Simulation summary

Calculations on FeCo7 (space group Cmm2) with DFT-PBE yield a formation energy of 0.01 eV/atom.

With DFT (LDA), we obtain for MgCd5S5Se (space group P3m1) (remark: doubtful: it includes the strain energy of another functional's geometry) a formation energy of -0.79 eV/atom.

Calculations on MoReC2Se2 (space group P2/m) with DFT (LDA) yield a formation energy of 0.63 eV/atom.

With DFT-PBE, we obtain for AgPt2SbO4 (space group Immm) (remark: doubtful: it includes the strain energy of another functional's geometry) a formation energy of -0.24 eV/atom.

With vdW-DF, we obtain for Al2RhIr (space group P4/mmm) (remark: doubtful: it includes the strain energy of another functional's geometry) a formation energy of -0.98 eV/atom.

Calculations on HfW5Si9 (space group Fmm2) with PET-OMat-S (machine-learned potential) yield a formation energy of -0.22 eV/atom.

With MACE-MPA-0 (machine-learned potential), we obtain for SnZnCu2O4 (space group P-3m1) a formation energy of -1.01 eV/atom.

Calculations on Al2InScO6 (space group R3) with MACE-MPA-0+D3(BJ) (machine-learned potential) yield a formation energy of -2.98 eV/atom.

With DFT-r2SCAN, we obtain for Ge2Sb2Te5 (space group Cm) a formation energy of -0.05 eV/atom. In experiments on Ge2Sb2Te5 (layered tetradymite-like, P-3m1), the formation enthalpy is -96.16 kJ/mol (298 K, silver-saturated, extrapolated from 455-505 K, EMF of galvanic cells).

With DFT-PBE, we obtain for Al2GaNAs2 (space group Imm2) a formation energy of -0.45 eV/atom.

With DFT (LDA), we obtain for Ni2CoGe6 (space group Immm) (remark: doubtful: it includes the strain energy of another functional's geometry) a formation energy of -0.25 eV/atom.

With DFT-PBEsol, we obtain for CrLi2F6 (space group P42/mnm) a formation energy of -2.73 eV/atom.

With DFT (LDA), we obtain for Zr2SnGeO8 (space group Cmm2) (remark: doubtful: it includes the strain energy of another functional's geometry) a formation energy of -2.89 eV/atom.

Calculations on Mo3NbC3Si (space group Immm) with DFT-r2SCAN yield a formation energy of 0.29 eV/atom.

With optB88-vdW, we obtain for HfMoS4 (space group P-6m2) (remark: doubtful: it includes the strain energy of another functional's geometry) a formation energy of -1.26 eV/atom.

With DFT (LDA), we obtain for BiHg2Cl (space group R3m) (remark: doubtful: it relaxed to a cell whose proportions differ from the given one's by over 8%) a formation energy of -0.12 eV/atom.

With DFT-PBE, we obtain for RuZrSi4 (space group Amm2) (remark: doubtful: it includes the strain energy of another functional's geometry) a formation energy of -0.43 eV/atom.

With rev-vdW-DF2, we obtain for TiWSTe3 (space group P3m1) a formation energy of -0.47 eV/atom.

With SevenNet-0 (machine-learned potential), we obtain for dipalladium silicide (space group Pnma) a formation energy of -0.68 eV/atom. When Pd2Si (P-62m) is measured, the formation enthalpy is -240 kJ/mol (298 K).

Calculations on PbZnS2 (space group R-3m) with DFT (LDA) (remark: doubtful: it includes the strain energy of another functional's geometry) yield a formation energy of -0.57 eV/atom.

With revTPSS, we obtain for ordered Ta0.5Nb0.5Co3 (space group Fm-3m) a formation energy of -0.18 eV/atom.

With DFT-PBEsol, we obtain for Al5InN5As (space group P3m1) a formation energy of -0.88 eV/atom.

With SevenNet-l3i5 (machine-learned potential), we obtain for NaCuO (space group I4/mmm) a formation energy of -1.01 eV/atom.

With DFT-r2SCAN, we obtain for clinopyroxene magnesium metagermanate (space group C2/c) (remark: doubtful: it includes the strain energy of another functional's geometry) a formation energy of -2.37 eV/atom. In experiments on MgGeO3 (phase not stated), the formation enthalpy is -1208.3 kJ/mol (298 K).

With r²SCAN+rVV10, we obtain for SnYb3O (space group Pm-3m) a formation energy of -1.84 eV/atom.

Calculations on ordered CdS0.25Se0.25Te0.5 (space group P2/m) with PW91 yield a formation energy of -0.36 eV/atom.

With DFT (LDA), we obtain for LiInO2 (space group P-6m2) a formation energy of -1.93 eV/atom.

Calculations on CaZrC4 (space group P-1) with DFT-r2SCAN (remark: doubtful: it includes the strain energy of another functional's geometry) yield a formation energy of -0.21 eV/atom.

Calculations on Sn3CuO4 (space group P4mm) with DFT-PBEsol (remark: doubtful: it includes the strain energy of another functional's geometry) yield a formation energy of -1.09 eV/atom.

With r²SCAN+D3(BJ)-ATM, we obtain for ZrHfO4 (space group P2/c) a formation energy of -3.75 eV/atom.

Calculations on Pt2SeTe3 (space group P-1) with WC (remark: doubtful: it includes the strain energy of another functional's geometry) yield a formation energy of -0.41 eV/atom.

With DFT (LDA), we obtain for Ni2NF (space group P-4m2) a formation energy of -0.63 eV/atom.